Simulation summary

## orthorhombic RuFeY (Imma), 99Ru Mössbauer spectrum
r2SCAN results
isomeric shift of ruthenium referred to Ru metal: 0.10 mm/s
Ru Mössbauer quadrupole coupling constant e²qQ: -0.49 mm/s
V_zz(Ru): -6.39 ×10²¹ V/m²
Ru quadrupolar asymmetry parameter η_Q: 0.03

## LaRuRhB2 (F222), 99Ru Mössbauer spectrum
r2SCAN results
isomeric shift of ruthenium referred to Ru metal: 0.05 mm/s
Ru Mössbauer quadrupole coupling constant e²qQ: 0.92 mm/s
V_zz(Ru): 11.9 ×10²¹ V/m²
Ru quadrupolar asymmetry parameter η_Q: 0.08

## hexagonal GaRuZr (P-62m), 99Ru Mössbauer spectrum
r2SCAN results
isomeric shift of ruthenium referred to Ru metal: -0.29 mm/s
Ru Mössbauer quadrupole coupling constant e²qQ: 0.62 mm/s
V_zz(Ru): 8.05 ×10²¹ V/m²
Ru quadrupolar asymmetry parameter η_Q: 0.00

## monoclinic RuTiCa2O6 (P2_1/c), 99Ru Mössbauer spectrum
r2SCAN results
isomeric shift of ruthenium referred to Ru metal: -0.23 mm/s
Ru Mössbauer quadrupole coupling constant e²qQ: -0.20 mm/s
V_zz(Ru): -2.58 ×10²¹ V/m²
Ru quadrupolar asymmetry parameter η_Q: 0.26

## Zr2RuPtBi2 (I-42d), 99Ru Mössbauer spectrum
r2SCAN results
isomeric shift of ruthenium referred to Ru metal: -0.40 mm/s
Ru Mössbauer quadrupole coupling constant e²qQ: 0.04 mm/s
V_zz(Ru): 0.48 ×10²¹ V/m²
Ru quadrupolar asymmetry parameter η_Q: 0.00

## VRuRhGa (P4mm), 99Ru Mössbauer spectrum
r2SCAN results
isomeric shift of ruthenium referred to Ru metal: -0.25 mm/s
Ru Mössbauer quadrupole coupling constant e²qQ: -0.13 mm/s
V_zz(Ru): -1.70 ×10²¹ V/m²
Ru quadrupolar asymmetry parameter η_Q: 0.00

## monoclinic RuAg2TlCl8 (P2/m), 99Ru Mössbauer spectrum
r2SCAN+rVV10 results
isomeric shift of ruthenium referred to Ru metal: -0.61 mm/s
Ru Mössbauer quadrupole coupling constant e²qQ: -1.19 mm/s
V_zz(Ru): -15.3 ×10²¹ V/m²
Ru quadrupolar asymmetry parameter η_Q: 0.72

## tetragonal Sn6Ru4Y (I-42m), 99Ru Mössbauer spectrum
r2SCAN results
isomeric shift of ruthenium referred to Ru metal: -0.50 mm/s
Ru Mössbauer quadrupole coupling constant e²qQ: 0.42 mm/s
V_zz(Ru): 5.45 ×10²¹ V/m²
Ru quadrupolar asymmetry parameter η_Q: 0.23

## orthorhombic RuMn5 (Cmmm), 99Ru Mössbauer spectrum
r2SCAN results
isomeric shift of ruthenium referred to Ru metal: -0.14 mm/s
Ru Mössbauer quadrupole coupling constant e²qQ: -0.05 mm/s
V_zz(Ru): -0.70 ×10²¹ V/m²
Ru quadrupolar asymmetry parameter η_Q: 0.66

## Hg3RuO2F6 (P-3m1), 99Ru Mössbauer spectrum
r2SCAN+rVV10 results
isomeric shift of ruthenium referred to Ru metal: -0.34 mm/s
Ru Mössbauer quadrupole coupling constant e²qQ: -1.94 mm/s
V_zz(Ru): -25.0 ×10²¹ V/m²
Ru quadrupolar asymmetry parameter η_Q: 0.00

## Ti2RuRh9 (P4/mmm), 99Ru Mössbauer spectrum
r2SCAN results
isomeric shift of ruthenium referred to Ru metal: -0.09 mm/s
Ru Mössbauer quadrupole coupling constant e²qQ: -0.02 mm/s
V_zz(Ru): -0.29 ×10²¹ V/m²
Ru quadrupolar asymmetry parameter η_Q: 0.00

## monoclinic Ru2La3Si4 (C2/m), 99Ru Mössbauer spectrum
r2SCAN results
isomeric shift of ruthenium referred to Ru metal: -0.26 mm/s
Ru Mössbauer quadrupole coupling constant e²qQ: 0.17 mm/s
V_zz(Ru): 2.16 ×10²¹ V/m²
Ru quadrupolar asymmetry parameter η_Q: 0.94

## cubic Ga2RuSc (Fm-3m), 99Ru Mössbauer spectrum
r2SCAN results
isomeric shift of ruthenium referred to Ru metal: -0.46 mm/s
Ru Mössbauer quadrupole coupling constant e²qQ: 0.00 mm/s

## Y3Ru2Zn9 (Immm), 99Ru Mössbauer spectrum
r2SCAN results
isomeric shift of ruthenium referred to Ru metal: -0.38 mm/s
Ru Mössbauer quadrupole coupling constant e²qQ: -0.16 mm/s
V_zz(Ru): -2.04 ×10²¹ V/m²
Ru quadrupolar asymmetry parameter η_Q: 0.12

## trigonal RuPtSrO6 (P312), 99Ru Mössbauer spectrum
r2SCAN results
isomeric shift of ruthenium referred to Ru metal: 0.17 mm/s
Ru Mössbauer quadrupole coupling constant e²qQ: 0.16 mm/s
V_zz(Ru): 2.03 ×10²¹ V/m²
Ru quadrupolar asymmetry parameter η_Q: 0.00

## cubic Ru4SrSb12 (Im-3), 99Ru Mössbauer spectrum
r2SCAN results
isomeric shift of ruthenium referred to Ru metal: -0.52 mm/s
Ru Mössbauer quadrupole coupling constant e²qQ: 0.42 mm/s
V_zz(Ru): 5.48 ×10²¹ V/m²
Ru quadrupolar asymmetry parameter η_Q: 0.00